Relaxed structures from a DFT study of an O vacancy near the interface of La-doped HfO2/SiO2 on Si(001)

They can include metastable forms and reference structures, such as a clean host or a free molecule. Learned potentials proposed many of the starting structures, and made any amorphous part.

A reaction's end (H6Hf29La4O127Si122, charge +2), relaxed in r2SCAN:
288
Lattice="10.8885 0 0 0 10.8885 0 -0.2157 0.2866 38.3443" pbc="T T T"
Si 7.341 1.508 0.108
Si 3.546 9.499 0.242
Si 6.425 6.622 0.294
Si 9.247 3.989 0.435
Si 1.627 7.022 0.421
Si 4.279 4.367 0.474
Si 9.922 10.052 0.457
Si 0.673 0.979 0.562
Si 5.519 2.644 1.491
Si 5.31 8.343 1.505
Si 10.861 8.231 1.638
Si 2.489 0.062 1.742
Si 8.008 5.528 1.689
Si 8.234 0.103 1.788
Si 10.753 2.791 1.801
Si 2.759 5.539 1.843
Si 4.026 1.429 2.914
Si 6.719 9.61 2.942
Si 6.723 4.072 3.014
Si 9.438 6.892 2.972
Si 1.308 4.156 3.061
Si 4.077 6.994 3.079
Si 1.255 9.551 3.135
Si 9.435 1.498 3.22
Si 5.356 0.075 4.345
Si 2.693 2.778 4.378
Si 5.399 5.516 4.387
Si 10.8 5.537 4.383
Si 8.082 8.252 4.355
Si 10.816 0.068 4.493
Si 8.047 2.832 4.522
Si 2.661 8.248 4.486
Si 4.011 4.172 5.742
Si 1.331 1.435 5.785
Si 6.679 1.422 5.784
Si 9.461 4.198 5.794
Si 1.275 6.869 5.78
Si 6.767 6.872 5.75
Si 4.031 9.63 5.78
Si 9.423 9.591 5.772
Si 8.074 0.067 7.139
Si 5.345 2.813 7.15
Si 10.828 2.81 7.136
Si 2.646 5.507 7.136
Si 5.391 8.239 7.125
Si 10.808 8.249 7.146
Si 2.677 0.081 7.176
Si 8.113 5.546 7.175
Si 9.447 1.435 8.479
Si 4.007 1.459 8.53
Si 1.296 4.158 8.502
Si 6.734 4.162 8.5
Si 4.02 6.875 8.479
Si 9.472 6.906 8.527
Si 1.297 9.6 8.511
Si 6.736 9.601 8.503
Si 5.401 0.102 9.871
Si 10.832 0.108 9.868
Si 2.626 2.799 9.897
Si 8.071 2.772 9.874
Si -0.046 5.533 9.872
Si 5.373 5.525 9.88
Si 2.668 8.22 9.878
Si 8.098 8.26 9.887
Si 4.01 4.143 11.224
Si 9.471 4.137 11.161
Si 6.747 6.886 11.236
Si 4.042 9.622 11.185
Si 9.453 9.657 11.205
Si 6.707 1.449 11.305
Si 1.276 1.459 11.284
Si 1.331 6.845 11.265
Si 8.105 5.439 12.537
Si -0.062 8.282 12.526
Si 10.77 2.854 12.638
Si 5.401 8.3 12.583
Si 2.714 10.969 12.58
Si 8.136 0.114 12.651
Si 5.276 2.798 12.691
Si 2.685 5.434 12.666
Si 9.506 6.824 13.784
Si 4.071 6.889 13.894
Si 1.301 9.648 13.87
Si 6.712 4.162 13.96
Si 6.775 9.636 13.987
Si 3.911 1.427 14.129
Si 9.426 1.529 14.053
Si 1.306 4.065 14.093
Si 0.309 0.457 15.136
Si 7.987 7.952 15.131
Si 2.492 8.071 15.15
Si 0.24 5.85 15.205
Si 5.662 5.82 15.261
Si 5.626 0.316 15.36
Si 7.786 2.654 15.436
Si 1.977 2.169 15.467
O 6.843 6.903 15.65
O 1.362 6.975 15.579
O 6.705 1.468 15.804
O 8.972 8.441 16.34
H 5.065 5.28 16.505
O 3.183 8.625 16.503
H -0.091 10.834 16.462
O 10.529 5.419 16.643
O 5.038 10.504 16.7
O 8.231 3.448 16.777
O 2.011 2.355 17.116
Si 3.791 9.787 17.445
O 2.632 10.843 17.745
Si 8.895 8.348 17.955
Si 10.522 5.654 18.232
Si 8.121 3.973 18.336
O 7.371 7.963 18.285
Si 1.881 1.259 18.36
O 7.239 5.327 18.402
O 9.381 9.758 18.536
O 0.323 0.837 18.62
O 9.868 7.14 18.568
O 9.62 4.44 18.808
O 4.326 9.113 18.799
O 1.099 5.645 18.915
O 7.507 2.726 19.13
O 5.221 6.692 19.209
Si 6.85 6.695 19.199
Si 10.282 10.718 19.501
O 2.531 1.733 19.745
Si 4.297 7.859 19.84
O 5.98 0.815 20.083
O 2.812 7.253 20.126
Si 2.056 5.816 20.223
O 3.2 4.704 20.322
O 0.353 9.618 20.269
Si 6.611 2.29 20.413
O 9.386 0.614 20.554
O 5.326 3.262 20.611
O 7.473 7.018 20.639
H 7.547 4.469 20.95
O 2.937 9.964 20.878
O 5.13 8.481 21.106
Hf 4.841 10.597 21.237
O 0.595 3.111 21.304
H 9.591 4.882 21.301
Si 4.327 4.226 21.41
O 0.991 5.697 21.499
La 9.957 7.532 21.477
Si 1.473 9.816 21.485
Hf 2.152 1.967 21.708
O 8.496 9.236 21.743
O 7.455 2.106 21.808
Si -0.017 4.419 21.939
Hf 8.373 0.293 22.243
O 5.144 5.4 22.161
O 1.123 0.312 22.28
Hf 6.859 8.2 22.349
O 3.95 1.011 22.377
O 1.156 8.537 22.374
O 3.432 3.453 22.536
O 6.291 10.363 22.668
La 7.658 4.271 23.092
O 7.979 6.706 23.082
O 10.4 4.192 23.461
O 9.657 0.548 23.644
O 2.782 6.791 23.562
O 10.296 7.435 23.749
O 5.38 8.018 23.835
Hf 4.588 6.256 23.915
O 1.906 2.043 23.981
Hf 3.98 1.862 24.247
O 5.762 2.745 24.17
Hf 1.277 7.782 24.353
O 7.629 9.027 24.379
Hf 0.529 0.755 24.627
O 6.34 5.272 24.713
O 1.407 9.825 24.893
Hf 8.709 7.433 24.973
O 4.137 10.859 24.967
Hf 5.87 9.762 25.107
O 0.946 5.87 25.259
Hf 10.731 4.223 25.518
O 9.057 5.447 25.561
O 10.334 2.152 25.717
O 4.187 5.664 25.847
Hf 5.856 3.781 25.96
O 4.12 2.676 26.206
O 2.283 7.839 26.246
O 9.865 8.406 26.286
O 7.655 3.131 26.48
O 4.814 8.68 26.462
Hf 2.78 9.815 26.511
O 6.612 10.928 26.543
O 1.809 0.82 26.635
O 1.529 3.906 26.819
Hf 2.325 5.851 26.767
O 7.444 7.322 26.826
Hf 5.399 6.901 27.324
Hf 9.12 1.979 27.439
O 9.908 4.081 27.482
Hf 8.27 5.384 27.514
O 6.256 5.048 27.551
O 9.637 10.902 27.705
Hf 3.072 1.96 27.799
O 4.002 10.878 27.903
Hf 8.966 8.725 27.996
O 3.776 5.999 28.258
Hf 6.094 0.34 28.44
O 1.048 6.102 28.353
O 1.687 9.527 28.363
O 9.215 6.739 28.691
O 10.691 2.124 28.791
Hf 0.632 4.045 28.817
O 7.556 1.754 28.891
O 4.983 2.124 28.991
O 7.36 9.605 28.952
Hf 0.296 11.021 29.12
O 2.477 3.38 29.156
O 5.73 7.29 29.252
O 8.099 4.551 29.405
O 2.205 0.906 29.531
O 10.31 9.135 29.465
Hf 1.124 7.708 29.66
O 3.174 8.019 29.81
Hf 3.214 10.033 29.918
Hf 6.665 3.291 30.078
O 5.217 10.237 30.094
Hf 4.113 6.184 30.208
O 5.085 4.443 30.486
Hf 6.442 8.667 30.596
O -0.079 4.638 30.657
O 2.153 5.788 30.801
Hf 9.056 5.894 30.769
O 8.077 7.633 30.848
O 10.699 7.134 30.994
O -0.126 0.527 31.138
La 3.564 2.345 31.109
O 1.45 9.248 31.158
O 6.09 2.019 31.61
O 1.171 2.903 31.721
O 5.102 7.45 31.709
O 7.814 4.305 31.821
Si 1.325 4.687 31.781
O 3.322 10.886 31.817
La 9.75 8.956 31.963
Si 0.026 1.796 32.138
O 9.426 2.376 32.25
O 7.225 9.616 32.426
O 2.93 4.317 32.516
O 9.244 6.577 32.911
Si 8.46 3.417 33.018
Hf 2.261 9.691 33.005
O 0.654 5.247 33.137
Si 6.019 1.982 33.234
Si 4.616 7.451 33.271
O 3.081 7.934 33.314
O 4.813 3.052 33.589
O 0.496 1.341 33.654
Si 3.972 4.467 33.74
O 4.787 5.881 33.717
O 5.748 0.48 33.779
Si 10.128 5.627 33.835
Si 6.448 9.88 33.831
O 7.375 2.563 33.869
O 0.285 9.727 33.858
O 9.303 4.25 34.102
O 5.478 8.582 34.067
O 3.046 10.665 34.578
Si 0.036 11.092 34.736
O 9.419 0.542 35.248
O 3.256 4.465 35.169
O 7.368 9.9 35.191
O 10.495 6.201 35.305
Si 2.609 0.413 35.958
O 2.756 2.029 36.014
O 0.988 11.026 36.055
Si 8.231 10.823 36.19
Si 2.501 3.59 36.272
O 0.95 4.069 36.314
Si 0.091 5.416 36.617
O 7.249 0.989 37.008
O 3.459 10.648 37.207
O 9.011 9.964 37.348
H 6.844 7.428 37.403
O 9.695 5 37.502
O 0.957 6.482 37.463
H 0.814 1.834 37.602
O 3.152 3.948 37.701
O 8.014 3.133 38.208
O 5.091 5.771 38.197
O 2.412 8.482 38.23
